DFT results

crystal	system	theory	remark	maximum void radius (center to nearest nucleus) at 18% strain [Å]	maximum sideways shift between adjacent atoms at a strain of 18% [Å]
N at interstitial positions of the Σ5 (310)[001] symmetric tilt grain boundary in fcc Cu	uniaxial tensile strain along the GB normal at 0 K with fixed transverse dimensions, one nitrogen atom per 0.20 nm² of GB, bicrystal of 40 sites, 3.6 Å wide at its narrowest, 12 Å between GBs, strain measured from the undoped bicrystal's length	r2SCAN	not fully relaxed	2.5	0.9